First-principles data

Q: What does PBEsol ΔSCF on r2SCAN+rVV10 geometries give for a C atom (in C4H12NOSi; bonded to 3 H and O) of the adsorbed product of the step O-SiMe2(NMe2)* + N2O → O-SiMe(NMe2)(OMe)* + N2 (earlier: SiMe2(NMe2)2 binds at O-H and loses NMe2 as HNMe2) on α-cristobalite SiO2(101) with 4.9 Q³ silanols/nm² (areal coverage of 0.61 per square nanometer) (remark: not checked against measurements; the product may have lower forms)?
A: The core-level C 1s binding-energy shift (relative to C bonded to 3 H and Si in gaseous SiMe2(NMe2)2) is 2.63 eV.

Task: estimate the HSE06 on r2SCAN+rVV10 geometries result for rock salt AlN with Mg on 25% of the cation sites and Ta on 12.5% of the cation sites (stress-free, one quasi-random Al30Mg12Ta6N48 cell) (remark: the same calculation in r2SCAN+rVV10 missed its lab check).
Answer: energy relative to the wurtzite phase 103.2 meV per formula unit

Q: What does r2SCAN with HSE06 band edges give for Zn-site Cr in rhombohedral ZnInGaO4 (#160) (remark: this method missed its lab check on levels)?
A: The zero phonon line (hole capture at charge +1) is 2.26 eV, the relaxation energy (hole capture at charge +1) is 1.10 eV, the mean phonon energy (hole capture at charge +1) is 63 meV, the lower bound on the Huang Rhys factor (hole capture at charge +1) is 17.5, the classical barrier to nonradiative capture (hole capture at charge +1) is 0.30 eV and the emission width at 300 K (hole capture at charge +1) is 0.68 eV.

Q: What does r2SCAN ΔSCF on r2SCAN+rVV10 geometries give for a surface O atom (bonded to Ru, and to Si of the adsorbate; 0.9 Å above the adsorbate-free surface's top heavy atom) beside reacted SiH3(NiPr2) (split into C6H14NSi (on O and Ru) and 3 × H (on Ru)) on Ru(0001), with a quarter layer of O in hcp hollows (2×2) (coverage 0.99 per nm²) (remark: its lab check passed, but had no case like this; other products may be lower)?
A: The core-level O 1s binding energy (from the Fermi level, calibrated to one measured line) is 529.16 eV.

Q: What does optB88-vdW//rev-vdW-DF2 give for PF3 adsorbed on NiSi(111) exposing both Ni and Si atoms (remark: the same calculation in rev-vdW-DF2 missed its lab check on binding energies)?
A: The harmonic free energy of adsorption at 10 Pa (200 °C) is 0.45 eV, the harmonic free energy of adsorption at 10 Pa (300 °C) is 0.70 eV and the harmonic free energy of adsorption at 10 Pa (400 °C) is 0.95 eV.

Q: What does r2SCAN on HSE06 geometries give for an O interstitial in monoclinic ZrO2 (#14) (charge +1, spin 1/2, about C1 symmetry, nucleus: Zr with 8 O at 2.05 to 2.79 Å, 2.79 Å from the atom with the most spin) (remark: this charge is never the stable one; the isotropic part lacks core polarization; in a test radical the isotropic part was over 25% off the all-electron value)?
A: The axial ⁹¹Zr hyperfine coupling b (A∥ = a + 2b) is -2.33 MHz.

Q: What does r2SCAN molecular dynamics give for a struck O lattice atom in HfO2 (monoclinic baddeleyite structure, axes a < b < c, β = 99°, bonded to 4 Hf, 192-atom cell at 0 K, kicked along [0.99 -1 -0.94], 71° from pointing at a bonded neighbour, on a line that passes 0.1 Å from the O atom 3.6 Å ahead, one trajectory after a recoil of 14.3 eV) (remark: may be off, as a trajectory didn't conserve energy well)?
A: The potential energy over the perfect crystal's (at 313.74 fs) is 8.90 eV, the potential energy over the perfect crystal's (at 467.49 fs) is 7.54 eV and the potential energy over the perfect crystal's (at 703.73 fs) is 7.14 eV.

Q: What does r2SCAN on PBEsol geometries give for randomly placed C atoms on N sites in TaN (P-6m2) (11.8 per 100 lattice sites, or 24% of the N sites)?
A: The rough share of the projected density of states at the Fermi level (on Ta) is 94 %, the rough share of the projected density of states at the Fermi level (on N) is 4 % and the rough share of the projected density of states at the Fermi level (on C) is 2 %.

Q: What does transition-state theory on optB88-vdW//r2SCAN+rVV10 give for the reaction HfCl4 → HfCl3* + Cl* at a full inhibitor layer of bis(dimethylamino)dimethylsilane (bound by SiMe2(NMe2)2 → SiC4H12N* + C2H6N*; 1.3 per nm²) on bare W(110) (1.48 nm² cell, gas at 10 Pa) (remark: not checked against measurements; from a constrained structure, not a true saddle; the inhibitors move aside, over an unknown barrier; the top may be a constrained point on the way into the layer; with estimated vibrations)?
A: The Arrhenius activation energy of the reaction from the adsorbed state (250 °C) is 0.26 eV, the log10 of the rate constant of the reaction from the adsorbed state in s⁻¹ (250 °C) is 9.6, the log10 of the reverse rate constant in s⁻¹ (250 °C) is 8.0 and the log10 of the forward rate per site in s⁻¹, ignoring the reverse reaction (250 °C) is 1.2.

Task: estimate the r2SCAN result for vacancy-mediated Sn diffusion on the Ti sublattice in rock-salt TiN (path: the lowest for long-range travel) (remark: a rival form or path lies close; not checked against measurements).
Answer: migration volume (positive if pressure raises the barrier) 6.9 Å³, slope of the migration barrier with tensile biaxial strain in the (001) plane (minimum over orientations) -286 meV/%, slope of the migration barrier with tensile biaxial strain in the (001) plane (maximum over orientations) -155 meV/%, slope of the migration barrier with tensile strain under uniaxial stress along [100] (minimum over orientations) -117 meV/% and slope of the migration barrier with tensile strain under uniaxial stress along [100] (maximum over orientations) -10 meV/%

Q: What does rev-vdW-DF2 give for MoOBr4 on Mo(321) (remark: this method missed its lab check on binding energies; some starts fell apart, so it may be short-lived)?
A: The harmonic free energy of adsorption at 10 Pa (200 °C) is -5.22 eV, the harmonic free energy of adsorption at 10 Pa (300 °C) is -4.95 eV and the harmonic free energy of adsorption at 10 Pa (400 °C) is -4.68 eV.

Q: What does transition-state theory on rev-vdW-DF2//r2SCAN+rVV10 give for the reaction C2H3O2* + H* → AcOH at a full inhibitor layer of acetic acid (bound by AcOH + NH2* → C2H3O2* + NH3; 4.3 per nm²) on amorphous Si3N4 with 4.3 NH2 and 4.3 NH per nm² (1.16 nm² cell) (remark: r2SCAN+rVV10 missed its lab check on layers' densities and losses; a higher saddle may lie on the way; its edge-sharing tetrahedra may be unusually reactive; one patch of a glass that a learned potential made; the saddle may be that of another motion; the slab has a lower form)?
A: The Arrhenius activation energy of the forward reaction (250 °C) is 2.08 eV, the log10 of the rate constant of the forward reaction in s⁻¹ (250 °C) is -7.5 and the log10 of the reverse rate constant in s⁻¹ (250 °C) is 10.4.

Task: estimate the r2SCAN ΔSCF on r2SCAN+rVV10 geometries result for a surface Al atom (bonded to 3 O, and to Br of the adsorbate; 0.4 Å above the adsorbate-free surface's top heavy atom; one of 3 alike) beside reacted SiBr4 (split into Br3Si (on Al and O) and Br (on Al)) on clean α-Al2O3(0001) (areal coverage of 0.73 per square nanometer) (remark: its lab check passed, but had no case like this; its calibration, in a metal, may not carry over; other products may be lower).
Answer: core-level Al 2p3/2 binding energy (from the vacuum level of the adsorbate-free surface, calibrated to one measured line) 79.21 eV

Task: estimate the r2SCAN+rVV10 result for the removal of one surface atom as SiH4(g) on Si(110) terminated with 1 ML H (one per top Si atom) and carrying an extra 4.8 H/nm² (surface unit cell of 1.25 nm²) (remark: not checked against measurements; a rebuilt layer, which a real surface needn't reach; an upper bound).
Answer: removal energy (at the easiest site found, with any ligands taken from the surface) 0.82 eV

Q: What does r2SCAN+rVV10//rev-vdW-DF2 give for atomic Sc adsorbed on Al/Sc-terminated Al3Sc(111) precovered with 10.3 N per nm² (1.16 nm² surface supercell) (remark: the same calculation in rev-vdW-DF2 missed its lab check on clean surfaces; the surface itself rearranges; may include a further rebuilding of the surface)?
A: The formation energy (against Sc(s)) is -2.04 eV and the change in adsorption energy from the clean surface (positive if weaker) is -2.44 eV.

Q: What does ωB97M-V//ωB97X-D3(BJ) give for gaseous SnCl2(OSiMe3) (name: dichloro(trimethylsiloxo)tin) (remark: not checked against measurements)?
A: The adiabatic electron affinity is 3.97 eV.

Q: What does r2SCAN give for wurtzite AlN alloyed with Fe at 16.7% of the cation sites (fully relaxed, single Al40Fe8N48 SQS) (remark: an electronic state is unsure)?
A: The static permittivity perpendicular to c (at fixed strain) is 8.81 and the static permittivity along c (at fixed strain) is 10.43.

Q: What does PBEsol (partly with r2SCAN force constants) + T-matrix give for Zr at a substitutional site in cubic C (#227) (electrically neutral) (remark: not checked against measurements; from a small supercell, whose images affect the defect strongly)?
A: The resonant phonon-scattering frequency is 5.6 THz.

Task: estimate the harmonic transition-state theory on RPBE//rev-vdW-DF2 result for SiClN(CH3)2* → SiN(CH3)2* + Cl* on the Si-terminated (10-11) surface of hexagonal MoSi2.
Answer: log10 of the forward rate constant in s⁻¹ (200 °C) 9.2, log10 of the forward rate constant in s⁻¹ (300 °C) 10.0, log10 of the forward rate constant in s⁻¹ (400 °C) 10.5 and log10 of the backward rate constant in s⁻¹ (300 °C, per site at unit coverages) 5.0

Q: What does r2SCAN give for an O atom (bonded to 1 In, 1 Ga and 1 Zn; 2.77 Å from the defect) at an O vacancy holding one H (charge +1; as H on metal; the missing O was bonded to 4 In; nearest metals In at 2.1 Å, In at 2.3 Å, In at 2.3 Å, In at 2.5 Å and Ga at 3.5 Å) in a-In–Ga–Zn–O with cation ratio In:Ga:Zn = 3:1:2 (remark: such values missed their lab check; a learned potential made the glass)?
A: The quadrupole coupling C_Q of ¹⁷O is 5.39 MHz and the field-gradient asymmetry η is 0.45.

Task: estimate the r2SCAN-D4/SMD//B3LYP-D4 with 12 explicit outer waters result for the aqueous equilibrium [Cu(NO3)(H2O)3] ⇌ [Cu(NO3)(OH)(H2O)]⁻ + H2O + H⁺ (ligand, in any protonation state: nitrate) (remark: the same calculation in ωB97M-V/SMD missed its lab check; the method's mean absolute error on like measurements is 2.6 log units).
Answer: pKa at 25 °C 7.2